DFT results

Compound & Symmetry & System & Theory & Remark & Result \\
\hline
the gas-phase reaction SnCl4(PMe3) → SnCl4 + PMe3 & - & - & PBE0-D3(BJ) & not checked against measurements & bond dissociation energy at 298 K (as an enthalpy) 95.0 kJ mol⁻¹; entropy of reaction, ΔS_rxn (T = 298 K, P = 1 bar) 158 J/(mol K) \\
AuGaZr & #187 & at the r2SCAN equilibrium geometry & PBEsol + Boltzmann transport with a constant relaxation time & the same calculation in r2SCAN missed its lab check on Hall coefficients for a constant mean free path; the mean Hall coefficient's sign depends on the scattering that is assumed & ordinary R_H (B ∥ a, B → 0, 295 K) 13.6 ×10⁻¹⁰ m³/C; ordinary Hall coefficient R_0 in the low-field limit (T = 295 K, H ∥ c, negative for electrons) 35.1 ×10⁻¹⁰ m³/C; ordinary R_H at 295 K (low-field limit, directional average, negative if electron-like) 20.7 ×10⁻¹⁰ m³/C \\
amorphous indium gallium zinc oxide with an atomic ratio of In:Ga:Zn = 1:1:2 & - & O atom (bonded to 2 In and 2 Zn; 3.98 Å from the defect) at an O vacancy (charge +2; the missing O was bonded to 1 In and 3 Zn; nearest metals Zn at 2.0 Å, Zn at 2.0 Å, Zn at 2.3 Å, In at 2.4 Å and In at 3.3 Å) & HSE06 on r²SCAN geometries & such values missed their lab check; a learned potential made the glass; includes a lasting rearrangement of the glass & ¹⁷O quadrupolar coupling constant C_Q 1.55 MHz \\
bare W(110) & - & reaction AlCl3 → AlCl2* + Cl*, 1.13 nm² cell & r²SCAN+rVV10 & not checked against measurements & annealed-surface reaction energy, separated reactants to adsorbed products -3.17 eV \\
second transition state (TS2) in the mechanism by which HCl cleaves the Ge–Si bond of Ge(SiH3)(OH)2-SiH3 (a cluster representing SiGe) in water & - & 3 further explicit waters, etchant at 1 mol/L, its parts already together, direct path with no adduct; at this point: 2 H transfers & B3LYP-D4/C-PCM & - & germanium–silicon separation along the bond to the leaving group 4.115 angstrom; imaginary frequency (absolute value) 780 cm-1 \\
La2Ni3 & #64 & structure optimized with r2SCAN, axes chosen so that b > c > a & HSE06 + Boltzmann transport with a constant relaxation time & the same calculation in r2SCAN missed its lab check on Hall coefficients for a constant mean free path; the mean Hall coefficient's sign depends on the scattering that is assumed & ordinary R_H (B ∥ a, B → 0, 295 K) 2.85 ×10⁻¹⁰ m³/C; low-field Hall coefficient R_0 for H ∥ b at T = 295 K 6.64 ×10⁻¹⁰ m³/C; ordinary Hall coefficient R_0 in the low-field limit (T = 295 K, H ∥ c, negative for electrons) 1.59 ×10⁻¹⁰ m³/C; ordinary R_H at 295 K (low-field limit, directional average, negative if electron-like) 3.69 ×10⁻¹⁰ m³/C \\
Si–O bond-breaking reaction of water with SiF3-OSiH3 (a cluster mimicking SiO2) promoted by F⁻(aq) & - & explicit solvation by 3 further H2O, 1 mol dm⁻³ etchant, by an associative mechanism & ωB97M-V/SMD//B3LYP-D4 & this method missed its lab check; no saddle was found, so a constrained structure stands in for it & electronic energy of the first transition state (Si-F bond formation) relative to the separated reactants -26.1 kJ mol⁻¹ \\
WSe2 with 4 layers stacked AbA, CaC, AbA, BaB from the bottom up & - & stacking listed bottom to top, anions in uppercase & LDA & not checked against measurements & absolute VBM position (referenced to the vacuum above) -5.106 eV; E_CBM − E_vac (top side) -4.096 eV \\
one Ir atom on suspended single-layer 1H-TaS2 with two vertically aligned S vacancies, one per face & - & - & RPBE on rev-vdW-DF2 geometries & not checked against measurements; leaving the opening costs more & E_b for penetration through the sheet, from the landing site 1.71 eV \\
CH3CH2OH(ads) → CH2CH2OH(ads) + H(ads) on Mo(110) at a Br precoverage of 5.3 nm⁻² & - & 1.12 nm² of surface per periodic cell & rev-vdW-DF2 & not checked against measurements; the layer rearranges into a higher form than its reference, and a lower one may exist & ΔE_rxn (species adsorbed separately) -0.02 eV \\
rutile-type TiO2 with 1 Zr substituted for Ti per 8 formula units & - & epitaxial (001) film, misfit strain +2%, P1 symmetry, a ≤ b in the ideal rutile setting & PBEsol & not checked against measurements; functionals disagree on how polar it is; the cell is polar, so this may be a frozen ferroelectric's response; undoped rutile TiO2 comes out much too soft; includes local shifts around the defects & ionic polarization calculated from formal charges 6.2 μC cm⁻² \\
CH3CH(CH)NC(CH3)NCH(CH3)CH3* on Co(0001) & - & - & rev-vdW-DF2 & this method missed its lab check & reaction energy to form it from the gases CH4, NH3 and H2 6.21 eV \\